Formula	Space group	Method	Mean distance from Nb to its 10 nearest neighbours [Å]
TaNb₃Pd₈	Immm, #71	DFT-r2SCAN	2.766
NbAl₄	Cm, #8	DFT-r2SCAN	2.778